Computed values

monoclinic NaLaAg2Zn2 (Cm), (010) surface, 4.7-Å-thick slab by PBEsol => surface formation energy 0.9 J/m2
In3P2As (P3m1), (11-20) surface, 6.3 Å film by LDA => surface formation energy 0.8 J/m2
orthorhombic iron tetraboride, (010) surface, 7.9-Å-thick slab by r2SCAN (remark: doubtful: it includes the strain energy of another functional's geometry) => surface formation energy 3.7 J/m2
B2 NiMn (Pm-3m), (110) surface, 10.1 Å film by PBEsol => surface formation energy 2.0 J/m2